Task: estimate the DFT (PBE) result for BaNi2GeSn (space group I4mm) (+3% uniaxial strain along [110]).
Answer: lattice constant a 4.422 Å, lattice constant c 11.45 Å, density 6.627 g/cm³, mean distance to the nearest neighbour 2.628 Å, shortest distance from Ba to its first shell of neighbours 3.471 Å and longest distance from Ba to its first shell of neighbours 4.422 Å